Simulation summary

| formula | symmetry | method | excess of the RPA's formation energy over the functional's [eV per atom] |
|---|---|---|---|
| Ti₅VC₆ | No. 12 | derived from our DFT code (r2SCAN) and from the RPA on formation and cohesion (on r2SCAN's orbitals) | 0.061 |
| C15 CaNi₂ | - | derived from VASP (r2SCAN) and from the RPA on formation and cohesion (on r2SCAN's orbitals) | 0.023 |
| Ca2Ir2Ge | Immm | derived from our DFT code (r2SCAN) and from the RPA on formation and cohesion (on r2SCAN's orbitals) | 0.11 |
| sulvanite-type copper tantalum telluride | - | derived from our DFT code (r2SCAN) and from the RPA on formation and cohesion (on r2SCAN's orbitals) | -0.014 |
| Ta₄AlC₃ MAX phase | - | derived from our DFT code (r2SCAN) and from the RPA on formation and cohesion (on r2SCAN's orbitals) | -0.032 |
| ZnAlPS | R3m | derived from VASP (r2SCAN) and from the RPA on formation and cohesion (on r2SCAN's orbitals) | -0.056 |
| gallium arsenate | No. 20 | derived from our DFT code (r2SCAN) and from the RPA on formation and cohesion (on r2SCAN's orbitals) | -0.09 |
| orthorhombic lanthanum gallate | No. 62 | derived from our DFT code (r2SCAN) and from the RPA on formation and cohesion (on r2SCAN's orbitals) | 0.01 |
| GaAl₃As₄ | No. 215 | derived from our DFT code (r2SCAN) and from the RPA on formation and cohesion (on r2SCAN's orbitals) | -0.02 |
| NbCrGe | P-62m | derived from our DFT code (r2SCAN) and from the RPA on formation and cohesion (on r2SCAN's orbitals) | -0.01 |
| HfSiS | P4/nmm | derived from ABINIT (r2SCAN) and from the RPA on formation and cohesion (on r2SCAN's orbitals) | 0.068 |
| Ti2Zn2In | Cmmm | derived from our DFT code (r2SCAN) and from the RPA on formation and cohesion (on r2SCAN's orbitals) | 0.032 |
| Ti₃TeS₅ | No. 156 | derived from our DFT code (r2SCAN) and from the RPA on formation and cohesion (on r2SCAN's orbitals) | 0.093 |
| CaRu₂Ge₂ | No. 139 | derived from VASP (r2SCAN) and from the RPA on formation and cohesion (on r2SCAN's orbitals) | 0.08 |
| InAlO₃ | No. 194 | derived from VASP (r2SCAN) and from the RPA on formation and cohesion (on r2SCAN's orbitals) | -0.053 |
| La₂Ni | No. 12 | derived from VASP (r2SCAN) and from the RPA on formation and cohesion (on r2SCAN's orbitals) | 0.054 |
| Sc4ZnS2 | Cmcm | derived from our DFT code (r2SCAN) and from the RPA on formation and cohesion (on r2SCAN's orbitals) | 0.068 |
| vanadium aluminum carbide MAX phase | - | derived from ABINIT (r2SCAN) and from the RPA on formation and cohesion (on r2SCAN's orbitals) | 0.034 |
| BaGa(BO₃)F₂ | No. 176 | derived from our DFT code (r2SCAN) and from the RPA on formation and cohesion (on r2SCAN's orbitals) | -0.003 |
| FeAlO₃ | No. 161 | derived from our DFT code (r2SCAN) and from the RPA on formation and cohesion (on r2SCAN's orbitals) | -0.051 |
| BaMg₂S₃ | No. 71 | derived from ABINIT (r2SCAN) and from the RPA on formation and cohesion (on r2SCAN's orbitals) | -0.05 |
| Mg4In2Ga5 | P2/m | derived from VASP (r2SCAN) and from the RPA on formation and cohesion (on r2SCAN's orbitals) | 0.018 |
| C40 tantalum digermanide | - | derived from our DFT code (r2SCAN) and from the RPA on formation and cohesion (on r2SCAN's orbitals) | -0.043 |
| SrCu₃Ga₂ | No. 63 | derived from our DFT code (r2SCAN) and from the RPA on formation and cohesion (on r2SCAN's orbitals) | -0.002 |